First-principles data

Crystal & Space group & System & Method & avg. 1NN radial relaxation around the defect (+ outward, − inward) [Å] & Maximum atomic displacement in the host lattice [Å] \\
\hline
In3AlP3Sb & Cm & neutral phosphorus antisite on the aluminum site, 32-atom simulation cell & r2SCAN meta-GGA & 0.035 & 0.360 \\